Simulation summary

At the PET-OMAD-S (machine-learned potential) level, In2B4As3N3 (P3m1) (remark: without LO-TO splitting) shows a highest Γ-point phonon frequency of 1023 cm^-1.
At the PET-OMat-S (machine-learned potential) level, NbAgCo4 (F-43m, No. 216) (remark: without LO-TO splitting) shows a highest Γ-point phonon frequency of 340 cm^-1.
According to PBEsol, WNbRuNi (Pmmm) (remark: without LO-TO splitting) has a highest Γ-point phonon frequency of 258 cm^-1.
According to HSE12s, BaPdF6 (Fm-3m, No. 225) (remark: without LO-TO splitting) has a highest Γ-point phonon frequency of 642 cm^-1.
According to PET-OMat-S (machine-learned potential), AuIn3As2Te2 (P-4m2) (at 4 GPa) (remark: without LO-TO splitting) has a highest Γ-point phonon frequency of 222 cm^-1.
According to PET-OMAD-S (machine-learned potential), WZrSiGe (Pmm2) (remark: without LO-TO splitting) has a highest Γ-point phonon frequency of 436 cm^-1.
At the PBEsol level, ordered CdBeS0.5Se1.5 (P3m1, No. 156) (remark: without LO-TO splitting) shows a highest Γ-point phonon frequency of 592 cm^-1.
According to PBEsol, Au2PdIn (I4/mmm, No. 139) (remark: without LO-TO splitting) has a highest Γ-point phonon frequency of 153 cm^-1.
According to HSE06, NiCuTe (F-43m, No. 216) (-3% biaxial strain in the (001) plane) (remark: doubtful: the k-mesh, or the interpolation on it, may be too coarse; without LO-TO splitting) has a highest Γ-point phonon frequency of 232 cm^-1.
At the PET-MAD-S 1.6 (machine-learned potential) level, La3CSb (Pm-3m, No. 221) (remark: without LO-TO splitting) shows a highest Γ-point phonon frequency of 203 cm^-1.
At the r²SCAN level, rock-salt InTe (+4.5% shear strain between [001] and [110]) (remark: without LO-TO splitting) shows a highest Γ-point phonon frequency of 84 cm^-1.
At the PBEsol level, B2NAs (P-4m2) (+0.8% uniaxial strain along [001]) (remark: without LO-TO splitting) shows a highest Γ-point phonon frequency of 832 cm^-1.
According to HSE06, NiGaO3 (P6_3/mmc, No. 194) (remark: without LO-TO splitting) has a highest Γ-point phonon frequency of 724 cm^-1.
According to GFN1-xTB (tight binding), ordered Si0.5Sn0.5 (P6_3mc, No. 186) (-1.5% biaxial strain in the (0001) plane) (remark: without LO-TO splitting) has a highest Γ-point phonon frequency of 369 cm^-1.
At the PBEsol level, LiCu6Ge (P-6m2, No. 187) (remark: without LO-TO splitting) shows a highest Γ-point phonon frequency of 423 cm^-1.
According to PET-MAD-S 1.6 (machine-learned potential), Au2Ag3 (R-3m, No. 166) (remark: without LO-TO splitting) has a highest Γ-point phonon frequency of 153 cm^-1.
At the LDA level, Cu2ZnI4 (P-42m, No. 111) (remark: without LO-TO splitting) shows a highest Γ-point phonon frequency of 186 cm^-1.
At the MACE-MPA-0 (machine-learned potential) level, CaBiPO6 (P312) (remark: without LO-TO splitting) shows a highest Γ-point phonon frequency of 659 cm^-1.
According to PBEsol, BeZn2O3 (Imm2) (remark: without LO-TO splitting) has a highest Γ-point phonon frequency of 738 cm^-1.
At the HSE06 level, Mg3Se2Te (Imm2, No. 44) (remark: without LO-TO splitting) shows a highest Γ-point phonon frequency of 293 cm^-1.
At the PET-OMat-S (machine-learned potential) level, Mg3HgTe4 (P-43m) (remark: without LO-TO splitting) shows a highest Γ-point phonon frequency of 254 cm^-1.
According to PBEsol, CaLaRu2Sn2 (P4mm) (+4.5% biaxial strain in the (001) plane) (remark: without LO-TO splitting) has a highest Γ-point phonon frequency of 194 cm^-1.
According to r²SCAN, Rb2TeBr4I2 (C2/m) (remark: without LO-TO splitting) has a highest Γ-point phonon frequency of 184 cm^-1.
At the PBEsol level, Pb3CdTe4 (C2/m, No. 12) (remark: without LO-TO splitting) shows a highest Γ-point phonon frequency of 111 cm^-1.